rhombohedral AlIn$_{5}$P$_{6}$ (space group No. 146) by DFT (PBEsol) => hole effective mass (harmonic mean over directions) 0.211 m_e, modulus of rigidity (Hill average) 33.50 GPa, isotropic Young's modulus in the Voigt–Reuss–Hill (VRH) scheme 86.59 GPa, elastic stiffness coefficient c$_{11}$ 117.8 GPa, elastic stiffness coefficient c$_{12}$ 50.47 GPa
SrS2O6 (space group R3) by DFT (PBEsol) (remark: doubtful) => hole effective mass (harmonic mean over directions) 2.308 m_e
Zn2PbSeS3 (space group Cm) by r2SCAN+SOC => hole effective mass (harmonic mean over directions) 0.296 m_e
orthorhombic AlKRbF$_{5}$ (space group No. 47) by r2SCAN meta-GGA (remark: doubtful) => hole effective mass (harmonic mean over directions) 4.824 m_e
monoclinic Mg$_{3}$CaO$_{2}$S$_{2}$ (space group No. 5) by r2SCAN-L => hole effective mass (harmonic mean over directions) 2.869 m_e
rhombohedral GeBi$_{2}$S$_{4}$ (space group No. 166) by r2SCAN+rVV10 (remark: doubtful) => hole effective mass (harmonic mean over directions) 0.427 m_e
hexagonal NaRbS (space group No. 187) by DFT (PBEsol) => hole effective mass (harmonic mean over directions) 0.777 m_e, modulus of rigidity (Hill average) 9.56 GPa, isotropic Young's modulus in the Voigt–Reuss–Hill (VRH) scheme 24.91 GPa, elastic stiffness coefficient c$_{11}$ 47.50 GPa, elastic stiffness coefficient c$_{12}$ 27.56 GPa
KLi2PO3S (space group Cm) by r2SCAN meta-GGA (remark: doubtful) => hole effective mass (harmonic mean over directions) 2.959 m_e
triclinic Zn$_{4}$Cd$_{2}$SeS$_{5}$ (space group No. 1) by r2SCAN meta-GGA => hole effective mass (harmonic mean over directions) 0.368 m_e, highest Γ-point phonon frequency of the simulation cell 322.6 cm⁻¹, enthalpy of mixing ΔH$_{mix}$ from the Cc end members CdZn$_{2}$Se$_{3}$ and CdZn$_{2}$S$_{3}$ 3.559 meV atom⁻¹
monoclinic ZnLiSO$_{4}$F (space group No. 15) by r2SCAN+D3(BJ)-ATM => hole effective mass (harmonic mean over directions) 2.152 m_e
rhombohedral Al$_{6}$GaSb$_{7}$ (space group No. 160) by DFT-LDA => hole effective mass (harmonic mean over directions) 0.158 m_e
Ti3Pt3Ge2Sn (space group I-4m2) by TASK => hole effective mass (harmonic mean over directions) 0.583 m_e
tetragonal CdNaCsTe$_{2}$ (space group No. 119) by SCAN+rVV10 => hole effective mass (harmonic mean over directions) 0.446 m_e
tetragonal Al$_{4}$ScAs$_{5}$ (space group No. 82) by DFT (PBEsol) => hole effective mass (harmonic mean over directions) 0.530 m_e, modulus of rigidity (Hill average) 24.16 GPa, isotropic Young's modulus in the Voigt–Reuss–Hill (VRH) scheme 64.84 GPa, elastic stiffness coefficient c$_{11}$ 93.95 GPa, elastic stiffness coefficient c$_{12}$ 52.21 GPa
triclinic InB$_{4}$PSbAs$_{3}$ (space group No. 1) by r2SCAN meta-GGA => hole effective mass (harmonic mean over directions) 0.228 m_e, highest Γ-point phonon frequency of the simulation cell 654.1 cm⁻¹, enthalpy of mixing ΔH$_{mix}$ from the I$\bar{4}$ end members InB$_{4}$PSb$_{4}$ and InB$_{4}$PAs$_{4}$ 21.35 meV atom⁻¹
tetragonal aluminum monoxycarbide (Al$_{2}$CO) (space group No. 122) by r2SCAN+rVV10 => hole effective mass (harmonic mean over directions) 1.301 m_e
tetragonal Rb$_{2}$Mg$_{2}$SbBi (space group No. 99) by r2SCAN+rVV10 => hole effective mass (harmonic mean over directions) 0.473 m_e
triclinic CuSrLiCl$_{5}$F (space group No. 1) by HISS (remark: doubtful) => hole effective mass (harmonic mean over directions) 1.401 m_e
rhombohedral CuNa$_{5}$Sb$_{2}$ (space group No. 166) by DFT (PBEsol) => hole effective mass (harmonic mean over directions) 0.422 m_e, modulus of rigidity (Hill average) 6.53 GPa, isotropic Young's modulus in the Voigt–Reuss–Hill (VRH) scheme 17.93 GPa, elastic stiffness coefficient c$_{11}$ 45.11 GPa, elastic stiffness coefficient c$_{12}$ 19.96 GPa
tetragonal In$_{2}$CsClBr$_{2}$ (space group No. 139) by DFT (PBEsol) => hole effective mass (harmonic mean over directions) 0.431 m_e, elastic stiffness coefficient c$_{11}$ 26.49 GPa, elastic stiffness coefficient c$_{12}$ 20.98 GPa, elastic stiffness coefficient c$_{13}$ 6.26 GPa, elastic stiffness coefficient c$_{33}$ 37.07 GPa
CsKGeCl6 (space group F-43m) by DFT (PBEsol) (remark: doubtful) => hole effective mass (harmonic mean over directions) 1.608 m_e
monoclinic ZrHf$_{2}$Ca$_{3}$N$_{6}$ (space group No. 12) by r2SCAN+SOC => hole effective mass (harmonic mean over directions) 0.415 m_e
orthorhombic KNaRb$_{2}$H$_{4}$ (space group No. 65) by rev-vdW-DF2 (remark: doubtful) => hole effective mass (harmonic mean over directions) 1.277 m_e
orthorhombic Ga$_{2}$In$_{4}$P$_{3}$As$_{3}$ (space group No. 25) by r2SCAN meta-GGA => hole effective mass (harmonic mean over directions) 0.124 m_e